Calculated properties

Crystal & Symmetry & Functional & Remark & Result & experimental value \\
\hline
hexagonal Ti$_{4}$InC$_{2}$Bi & P-6m2, #187 & r2SCAN meta-GGA & - & interband contribution to ε$_{2}$ at 0.5 eV 64; interband contribution to ε$_{2}$ at 0.75 eV 41; interband contribution to ε$_{2}$ at 1 eV 33; interband contribution to ε$_{2}$ at 1.25 eV 24; interband contribution to ε$_{2}$ at 1.5 eV 24; interband contribution to ε$_{2}$ at 2 eV 18 & - \\
ScCoSi3 & I4mm & r2SCAN meta-GGA & - & reflectance (λ = 450 nm) 57 %; reflectance (λ = 550 nm) 59 %; reflectance (λ = 633 nm) 60 %; reflectance (λ = 650 nm) 60 % & - \\
orthorhombic Ni$_{14}$PtZn & Amm2, #38 & r2SCAN meta-GGA & - & size of the spin moment per platinum atom with spin-orbit interaction included 0.23 μB; net μ$_{spin}$ (SOC) 10.01 μB per formula unit & - \\
monoclinic Rb$_{3}$BAs$_{2}$ & C2/c, #15 & r2SCAN+rVV10 shifted to the HSE06 gap & - & calculated absorption onset relative to the band gap 0.45 eV; threshold energy for direct absorption of 10 per micrometer 2.69 eV; direct-transition absorption coefficient α(589 nm) 0.00 per μm; photovoltaic efficiency limit of a 0.5 μm film from direct optical transitions 9.1 % & - \\
tetragonal Ga$_{6}$AlSn & P4/mmm, #123 & r2SCAN meta-GGA & - & E$_{form}$ 0.2 eV atom⁻¹ & - \\
monoclinic NpI$_{2}$Br$_{2}$ & P2/m, #10 & r2SCAN+rVV10 & - & E$_{form}$ -1.3 eV atom⁻¹ & - \\
tetragonal BaCu$_{4}$Se$_{4}$ & I4/m, #87 & r2SCAN meta-GGA & - & reflectance (λ = 450 nm) 25 %; reflectance (λ = 550 nm) 21 %; reflectance (λ = 633 nm) 15 %; reflectance (λ = 650 nm) 14 % & - \\
trigonal SrSmInBr$_{6}$ & P-31c, #163 & r2SCAN+rVV10 & - & Bader volume averaged over Sr sites 19.6 Å3; Bader volume averaged over Sm sites 18.2 Å3; Bader volume averaged over In sites 32.1 Å3; Bader volume averaged over Br sites 43.2 Å3 & - \\
hexagonal HfNbCAs & P6$_{3}$mc, #186 & r2SCAN meta-GGA & - & interband contribution to ε$_{2}$ at 3 eV 14; interband contribution to ε$_{2}$ at 5 eV 11 & - \\
tetragonal LaZnAl$_{2}$Si & I4mm, #107 & r2SCAN meta-GGA & metallic, and in good metals electrons carry most of the heat & electronic thermal conductivity LσT at 300 K (Wiedemann–Franz) 29 W m⁻¹ K⁻¹; B/G 1.95; longitudinal wave velocity 5.39 km s⁻¹; sound velocity v$_{T}$ (shear mode) 2.97 km s⁻¹; mean sound speed 3.31 km s⁻¹; θ$_{D}$ 367 K; κ$_{L}$,min 0.87 W m⁻¹ K⁻¹ & - \\
monoclinic VPd$_{2}$Pt$_{4}$ & C2/m, #12 & r2SCAN meta-GGA & - & magnitude of C$_{Q}$(Pd) 57.9 MHz; frequency of the uppermost Pd NQR line 15.9 MHz & - \\
trigonal Ti$_{10}$GeBi$_{6}$ & P-31m, #162 & r2SCAN meta-GGA & - & μ$_{0M}$ 0.016 T; spin polarization of the density of states at the Fermi level -10 % & - \\
elemental silver (Ag) & - & r2SCAN meta-GGA & - & calculated band gap 0.0 eV & band gap 0 eV (a metal, no gap) \\
tetragonal CaNiGeN & P4/nmm, #129 & r2SCAN meta-GGA & - & calcium electric field gradient (V$_{zz}$) 2.21 ×10²¹ V/m²; Ca-site field-gradient asymmetry parameter 0.00; magnitude of C$_{Q}$(Ca) 2.18 MHz; frequency of the uppermost Ca NQR line 0.468 MHz; nickel electric field gradient (V$_{zz}$) 0.21 ×10²¹ V/m²; Ni-site field-gradient asymmetry parameter 0.00 & - \\
CuAu8Ge2 & C2/m & r2SCAN meta-GGA & - & σ$_{abs}$/V for a small spherical nanoparticle in water at λ = 400–700 nm 16 μm²/μm³; σ$_{abs}$/V for a small spherical nanoparticle in water at λ = 700–1350 nm 3.4 μm²/μm³ & - \\
Y6GeSi2S3 & C2/m & r2SCAN meta-GGA & - & shortest Y–Ge distance 2.85 Å; shortest Y–Si distance 2.85 Å; shortest Y–S distance 2.87 Å & - \\